DFT results

## the fcc Ir(111) / 1 atomic plane of bcc Mo(110) / fcc Ir(111) junction, listed from the bottom up, matched at 15:14:15 surface cells, strained by up to 1.4%, each crystal's close-packed rows turned from the last one's by 11° then 11°, the two leads twinned
PBEsol results
remark: the same calculation in r2SCAN missed its lab check; an idealized interface; a layer is distorted or partly rebuilt
work of adhesion (between the Mo and the upper Ir): 6.76 J/m²

## the bcc Mo(110) / 3 atomic planes of N-terminated rock-salt TiN(111) / bcc Mo(110) junction, listed from the bottom up, matched at 10:9:10 surface cells, strained by up to 0.9%, close-packed rows parallel
PBEsol results
remark: the same calculation in r2SCAN missed its lab check; an idealized interface
work of adhesion (between the TiN and the upper Mo): 5.46 J/m²

## fcc Cu(001) / 4 atomic planes of rock-salt TiN(001) / fcc Cu(001) junction, layers given from bottom to top, coincidence supercell of 13:10:13 surface cells, strain ≤ 2.4%, close-packed directions rotated by 15° then 15° from one crystal to the next
PBEsol results
remark: the same calculation in r2SCAN missed its lab check; an idealized interface
work of adhesion (between the TiN and the upper Cu): 1.42 J/m²

## Al-terminated θ-CuAl2(110) / 7 atomic planes of N-terminated rock-salt TiN(111) / Al-terminated θ-CuAl2(110) junction, layers given from bottom to top, coincidence supercell of 7:19:7 surface cells, strain ≤ 1.8%, close-packed directions rotated by 10° then 10° from one crystal to the next
RPBE results
remark: the same calculation in r2SCAN missed its lab check; an idealized interface; a layer is distorted or partly rebuilt; a lower structure may exist
work of adhesion (between the TiN and the upper CuAl2): 1.94 J/m²

## the fcc Ir(111) / 2 atomic planes of hcp Ti(0001) / fcc Ir(111) junction, listed from the bottom up, matched at 16:13:16 surface cells, strained by up to 1.8%, each crystal's close-packed rows turned from the last one's by 14° then 14°, the two leads aligned
r²SCAN results
remark: this method missed its lab check; an idealized interface; a layer is distorted or partly rebuilt; a lower structure may exist
work of adhesion (between the lower Ir and the Ti): 5.45 J/m²
work of adhesion (between the Ti and the upper Ir): 5.60 J/m²

## interface of fcc Al and C11b MoSi2 with Al(111) ∥ MoSi2(110), bottom-to-top order, 7:3 surface-cell match, maximum strain 2.5%, 19° twist between close-packed rows of successive crystals
r²SCAN results
remark: this method missed its lab check; an idealized interface
work of adhesion (between the lower Al and the upper MoSi2): 2.29 J/m²

## hcp Ru(0001) / 11 atomic planes of Ta-terminated WC-type TaN(0001) / hcp Ru(0001) junction, layers given from bottom to top, coincidence supercell of 16:13:16 surface cells, strain ≤ 1.4%, close-packed directions rotated by 14° then 14° from one crystal to the next
RPBE results
remark: the same calculation in r2SCAN missed its lab check; an idealized interface
work of adhesion (between the TaN and the upper Ru): 4.82 J/m²

## coincidence interface of Ru(0001) with TiN(001), commensurate 16:11 interface supercell, rotated 4.3°, TiN strained 3.1%/-0.2%
r²SCAN results
remark: this method missed its lab check; an idealized interface
work of adhesion: 2.11 J/m²